r2SCAN+D3(BJ) run on Cd3Zn3TeS3Se2 (Cm, No. 8) (remark: doubtful: it includes the strain energy of another functional's geometry) finished: formation energy = -0.79 eV/atom